Simulation summary

A Ba-on-Hf substitution complexed with a Ta-on-Hf substitution in monoclinic HfO2 (total magnetization (μB): 0 for q = +1, 1 for q = 0) was studied in DD-r2SCAN + one-dimensional multiphonon theory with HSE06 coupling (remark: one charge is never the lowest (negative U); the host also self-traps holes; from an extrapolated curve; such values missed their lab check badly, and real capture can be far faster), where its direct non-radiative multiphonon capture cross-section for holes at 300 K, defect initially in charge state 0 equals 4e-17 cm².

the V_Ga(H)_3 defect near the interface of an Al2O3 overlayer on GaN(0001) (Al2O3/GaN interface 1, gallium-polar (0001) orientation of the GaN, 0.8 Å into the GaN) was studied in DFT-r2SCAN (remark: one site in one model; one charge is only metastable; the same calculation in HSE06 missed its lab check), where its defect transition level (+1/0) above E_V of GaN equals -0.19 eV.

Within PBE0-D3(BJ)/SMD//B3LYP-D4, Ge–H oxidation in GeH2(SiH3)–H (SiGe model cluster) by ClO⁻(aq) (extra explicit H2O: 3, etchant: 1 mol/L, mechanism: one-step oxidation) (remark: this method missed its lab check; B3LYP-D4 and ωB97M-V disagree, so the saddle may be misplaced; only the oxidant's O transfer was searched, and its Cl transfer may be much faster; ωB97M-V's barriers for Ge and SiGe are far above those from measured etch rates) is found to have a Gibbs free energy of activation ΔG‡ at 25 °C for the greatest climb from the reactants or any previously reached minimum of 104.9 kJ mol⁻¹ and a decadic logarithm of the Eyring–Polanyi rate per bond in s⁻¹ at 25 °C with etchant at 1 mol dm⁻³ of -5.6.

an isolated pair of neutral Lu and Ta atoms (lowest electronic state found, head-on collision, by centre-of-mass energy) was studied in scalar-relativistic r2SCAN (remark: not checked against measurements; lacks spin-orbit coupling, which matters here), where its minimum internuclear distance at a collision energy of 1 eV equals 1.918 Å, its minimum internuclear distance at a collision energy of 3 eV equals 1.821 Å, its minimum internuclear distance at a collision energy of 10 eV equals 1.639 Å, its minimum internuclear distance at a collision energy of 30 eV equals 1.436 Å and its minimum internuclear distance at a collision energy of 100 eV equals 1.187 Å.

A Sr-on-B substitution in cubic BAs in No. 216 was studied in DD-RSH-CAM (remark: not converged with the cell's size; this method missed its lab check), where its (+1/0) donor level above the valence band equals 0.36 eV and its (+1/0) donor level below the conduction band equals 1.43 eV.

A surface Ti atom (bonded to 5 N and H; 0.1 Å below the adsorbate-free surface's top heavy atom) beside the adsorbed product of the step Si2H6 → SiH3* + SiH3* on bare (100) face of TiN (at a coverage of 0.86/nm²) was studied in r2SCAN on r2SCAN+rVV10 geometries (remark: the product may have lower forms), where its ground-state Bader charge of Ti equals 1.78 e and its Ti Bader charge (core-hole state, incl. hole charge) equals 1.40 e.

The Cl-O pair (both atoms off-center substitutionals on Ir sites) in Ir in No. 225 (supercell of 108 sites, Cl and O 2.48 Å apart on sites 2.72 Å apart, no host atom adjacent to both, 3 Ir around Cl, 3 Ir around O) was studied in RPBE on rescaled r2SCAN geometries (remark: the same calculation in r2SCAN missed its lab check on indium's pairs in Cu and Ag; may include binding to the vacancies beside the guests; the interaction reaches far, so further shells and periodic images may matter), where its pair binding energy (positive when binding is favorable) equals 1.356 eV.

Within r2SCAN+rVV10//rev-vdW-DF2, *H2O → *OH + *H on C6H6*-precovered Mo(110), 1.7 C6H6* nm⁻² (lateral cell area: 1.75 nm²) (remark: the same calculation in rev-vdW-DF2 missed its lab check on clean surfaces' barriers) is found to have an activation barrier relative to the adsorbed reactant of 0.38 eV and a reverse reaction barrier with respect to separately adsorbed products of 1.91 eV.

Within ωB97M-V/SMD//B3LYP-D4 with 12 explicit outer waters, the deprotonation of [Ni(C2H3N3)2(H2O)4]²⁺ in water to give [Ni(C2H2N3)(C2H3N3)(H2O)4]⁺ and H⁺ (ligand, in any protonation state: 1,2,4-triazole) (remark: this method missed its lab check; the method's mean absolute error on like measurements is 1.6 log units) is found to have a pK_a at 25 °C of 8.6 and a Δ_rG° at 25 °C of 48.8 kJ mol⁻¹.

the gas-phase protolysis Al(CH3)2F + HF → Al(CH3)F2 + CH4 was studied in transition-state theory with Eckart tunneling on CCSD(T)//ωB97X-D3(BJ) (remark: the same calculation in ωB97M-V missed its lab check on rates; overstated, as the saddle lies below the reactants), where its common logarithm of the high-pressure limiting rate coefficient in cm³ molecule⁻¹ s⁻¹ at 100 °C equals -11.2, its common logarithm of the high-pressure limiting rate coefficient in cm³ molecule⁻¹ s⁻¹ at 200 °C equals -11.5, its common logarithm of the high-pressure limiting rate coefficient in cm³ molecule⁻¹ s⁻¹ at 300 °C equals -11.8 and its common logarithm of the high-pressure limiting rate coefficient in cm³ molecule⁻¹ s⁻¹ at 400 °C equals -11.9.

Within DFT-r2SCAN, Hf interstitial migration in alpha-quartz GeO2 in No. 152 (path: the lowest for long-range travel along one line, charge +4) (remark: a rival form or path lies close; not checked against measurements) is found to have an activation volume for migration (positive when the barrier increases with pressure) of 6.2 Å3, a biaxial strain sensitivity of the activation energy for migration, (001) plane, tension positive of -64 meV/%, a min. dE_m/dε over orientations (uniaxial stress ∥ [100], tensile ε > 0) of -66 meV/% and a maximum strain derivative of the migration barrier over orientations, uniaxial stress along [100] (tensile strain positive) of 19 meV/%.

Ti migration by the vacancy mechanism in RuSi in Pm-3m (on Ru's site, paired with a vacancy of Ru) was studied in PBEsol on r2SCAN geometries (remark: not checked against measurements), where its solute–vacancy binding energy (positive = attractive) equals 0.12 eV.

Within r2SCAN+rVV10//rev-vdW-DF2, cyclo[C(CH2)CHCCHCH] adsorbed on Al-terminated D0₂₃-ZrAl3(110) (remark: the same calculation in rev-vdW-DF2 missed its lab check) is found to have a ΔE_f [CH4(g)/H2(g) reference] of 7.32 eV.

the reaction Cu(CF3C(O)CC(CF3)O)(hfac)* → Cu(hfac)* + CF3C(O)CC(CF3)O* on Al/Cu-terminated θ-CuAl2(101) (hfac: hexafluoroacetylacetonate) was studied in harmonic transition-state theory on r2SCAN+rVV10//rev-vdW-DF2 (remark: the same calculation in rev-vdW-DF2 missed its lab check on barriers), where its log10 of the site-normalized backward rate constant in s⁻¹ at unit coverages, 300 °C equals -7.3.

gaseous La(NMe2)2(OH) (name: bis(dimethylamido)(hydroxo)lanthanum) was studied in B2GP-PLYP-D3(BJ)//ωB97X-D3(BJ) (remark: not checked against measurements), where its IE_v equals 7.29 eV, its adiabatic ionisation potential (AIP) equals 6.54 eV, its electron affinity (vertical) equals 0.19 eV, its adiabatic electron affinity equals 0.37 eV and its anion VDE equals 0.47 eV.

Within DFT-PBEsol, Zn randomly substituted for Ta in Ta in No. 229 (N_defects/N_sites = 12.0/100) is found to have a typical Zn–Zn NN distance of 3.13 Å, a typical nearest-neighbor distance from Zn to Ta of 2.78 Å and a typical Ta–Ta NN distance of 2.78 Å.

An In atom (bonded to 5 O; 2.62 Å from the defect) (the lower in coupling of 2 such) at interstitial H (charge +1; as a hydroxyl; nearest metals In at 2.6 Å, In at 2.6 Å, In at 2.6 Å, Zn at 2.7 Å and Zn at 3.0 Å) in amorphous phase of InGaZnO4 (3 K/ps quench) was studied in HSE06 on r2SCAN geometries (remark: such values missed their lab check, which had only other elements; a learned potential made the glass), where its ¹¹⁵In C_Q equals -226 MHz.

Within ωB97X-D3(BJ), the vapor-phase conversion of Ti(CH3)Cl3 and SiH(CH3)3 into TiH(CH3)Cl2 and SiCl(CH3)3 by exchange of ligands is found to have a singlet TS entropy relative to isolated reactants (T = 298 K, p = 1 bar) of -177.9 J/(mol K) and a vibrational zero-point component of Δ‡H on the singlet PES referenced to the separated reactants of 6.0 kJ mol⁻¹.

Within r2SCAN+rVV10//rev-vdW-DF2, dissociation of H from adsorbed SiHOC(CH3)(CHC(CH3)(O)), leaving SiOC(CH3)(CHC(CH3)(O))* with H* also adsorbed, at Rh(100) (remark: not checked against measurements) is found to have a ΔE of reaction with adsorbates at infinite separation of -0.42 eV.

An ordered monolayer of the aminosilane C14H16F17NSi (O-H* + R-SiMe2(NMe2) → O-SiMe2R* + HNMe2, R = 1H,1H,2H,2H-perfluorodecyl) on Si(111), with one OH on each top Si atom (1-molecule cell, 2.61 molecules/nm²) was studied in rev-vdW-DF2 (remark: not checked against measurements), where its per-molecule reaction energy ΔE_r (from the uncoated surface and gaseous reactant, ΔE_r < 0 favorable) equals -1.37 eV and its monolayer formation energy per unit area from the uncoated surface and the gas (negative if favourable) equals -3.6 eV/nm².

the reaction Ru(EtCp)2(g) + 31/3 O3(g) → Ru(s) + 14 CO2(g) + 6 H2(g) + 3 H2O(g) was studied in rev-vdW-DF2 (remark: this method missed its lab check, putting depositions too far uphill), where its ΔE_elec of reaction equals -75.10 eV, its Gibbs free energy of reaction at 200 °C and 1 bar partial pressure of each gas equals -83.01 eV, its Gibbs free energy of reaction at 300 °C and 1 bar partial pressure of each gas equals -84.52 eV and its Gibbs free energy of reaction at 400 °C and 1 bar partial pressure of each gas equals -86.03 eV.

He bound to the Ti vacancy in TiSi in No. 62 (He neighbors: 7 Si + 6 Ti, incl. vacancy formation energy, μ(He) from He(g), μ(Ti) from elemental Ti) was studied in RPBE on rescaled r2SCAN geometries (remark: not checked against measurements), where its heat of solution without zero-point correction equals 4.26 eV and its ΔE_sol (with r2SCAN ZPE correction) equals 4.35 eV.

the Al(CH3)2Cl·CH3C(O)OH adduct preceding gas-phase protolysis to Al(CH3C(O)O)(CH3)2 and HCl (multiplicity: singlet) was studied in ωB97X-D3(BJ), where its H-Cl bond distance (bond that forms during the reaction) equals 1.99 Å and its Mayer bond order of the H–Cl bond formed in the reaction equals 0.20.

gaseous NMe2 (name: dimethylaminyl radical) was studied in G0W0@ωB97X-D3(BJ)//ωB97X-D3(BJ) (remark: not checked against measurements), where its vertical ionization energy from occupied level 13 (counted from the HOMO, degenerate levels as one) equals 23.2 eV, its vertical ionization energy from occupied level 14 (counted from the HOMO, degenerate levels as one) equals 27.5 eV and its vertical ionization energy from occupied level 15 (counted from the HOMO, degenerate levels as one) equals 28.4 eV.

A surface Pt atom (bonded to 9 Pt, and to Cl of the adsorbate; level with the adsorbate-free surface's top heavy atom; one of 3 alike) beside the adsorbed product of the step SiCl4 → SiCl3* + Cl* on clean Pt(111) surface (at a coverage of 0.94/nm²) was studied in r2SCAN on r2SCAN+rVV10 geometries (remark: the program warned about the relaxation's electronic state; the product may have lower forms), where its ground-state Bader charge of Pt equals 0.05 e and its Pt Bader charge (core-hole state, incl. hole charge) equals 0.09 e.

A La-on-Zr substitution complexed with H at an interstitial site in ordered Hf0.5Zr0.5O2 in No. 7 (polar orthorhombic phase, Hf and Zr in alternate (001) planes, charge -2, C1 symmetry, atom: the defect's H, with 1 Hf, 1 Zr, 5 O and 1 La as neighbours) was studied in DFT-r2SCAN, where its on-site force constant along the stiffest axis (all other atoms fixed) equals 7.41 eV/Å², its on-site IFC (intermediate axis, other atoms fixed) equals 4.97 eV/Å², its minimum principal value of the onsite force-constant tensor Φ_ii (all other atoms clamped) equals 4.45 eV/Å² and its harmonic ZPE(H) − ZPE(D) equals 66 meV.

Within PW6B95-D3(BJ)//ωB97X-D3(BJ), a ligand-transfer intermediate in the gas-phase reaction ScBr3 + BCl3 → ScBr2Cl + BBrCl2 (spin multiplicity 1, containing both the breaking and the forming bonds) (remark: not checked against measurements) is found to have a ΔH(298 K) relative to separated reactants of -55.2 kJ mol⁻¹.

The reaction N(surface) + 3/2 Br2(g) → 3 Br(surface) + 1/2 N2(g) on initially bare β-Si3N4(10-10), after replacing 1.5 N per nm² by 3 Br each (1.32 nm² cell) was studied in rev-vdW-DF2//r2SCAN+rVV10 (remark: not checked against measurements; a rebuilt layer, which a real surface needn't reach), where its mean ΔE_rxn from zero up to this coverage equals -5.72 eV.

An added F atom (bonded to 1 Al at 1.79 Å; 2.2 Å into the amorphous Al2O3 from the interface) at an As dangling bond (backed by two Ga and one In) with added F (charge -2; 0.7 Å into the amorphous Al2O3 from the interface) in a stack of Al2O3-covered In0.5Ga0.5As(110) was studied in r2SCAN ΔSCF on HSE06 geometries (remark: atoms' shifts narrowly missed their lab check; one small model of the interface; the alloy is an ordered stand-in; the passivant doesn't stay bonded at the defect; the defect has rebonded away from its first site), where its F 1s core-level energy below the In0.5Ga0.5As valence band maximum, with one-point calibration to experiment equals 684.25 eV.

Within DD-r2SCAN, an aluminum–nitrogen divacancy in AlN (total magnetic moment 1 μB for q = +1 and 0 μB for q = 0, metastable configuration at q = 0) (remark: such values missed their lab check) is found to have an E_rel (q = +1, from the q = 0 geometry) of 0.81 eV, a Huang–Rhys factor for lattice relaxation after the charge-state change 0 → +1, evaluated in charge state +1 of 12, an effective vibrational energy ħΩ of the charge +1 state along the +1/0 configuration coordinate of 58 meV, an E_rel (q = 0, from the q = +1 geometry) of 0.87 eV, a Huang–Rhys factor for lattice relaxation after the charge-state change +1 → 0, evaluated in charge state 0 of 13 and an effective vibrational energy ħΩ of the charge 0 state along the +1/0 configuration coordinate of 62 meV.

HBr-induced splitting of AlCl2(H2O)-PH2 (AlP model cluster) at its Al–P bond under aqueous conditions (1 M pre-complexed etchant, +3 explicit H2O, new metal-ligand bond forms first) was studied in ωB97M-V/SMD//B3LYP-D4 (remark: this method missed its lab check; the change with temperature is unreliable; the metal has fewer neighbors than in many solids, so may react far more easily than its film; the metal may hold too few waters; ωB97M-V's barriers on metals are below measured ones), where its Gibbs free energy of activation ΔG‡ at 80 °C for the greatest climb from the reactants or any previously reached minimum equals 45.9 kJ mol⁻¹ and its lg(k/s⁻¹) per bond from Eyring theory at 80 °C and c(preassociated etchant) = 1 mol/L equals 6.1.

Sn-doped polar orthorhombic Hf0.5Zr0.5O2 (Pca2₁) with Sn on 6.25% of cation sites (in-plane lattice fixed to the polar phase's (001) plane at 0% biaxial strain, most stable orientation of this phase, one Hf15Zr15Sn2O64 special quasirandom structure) was studied in HSE06 on r2SCAN+rVV10 geometries (remark: not checked against measurements), where its offset of the highest occupied level from that of the polar Pca2_1 film, aligned at the anions equals 0.00 eV and its lowest unoccupied level relative to that of the polar Pca21 film, aligned at the anions equals 0.00 eV.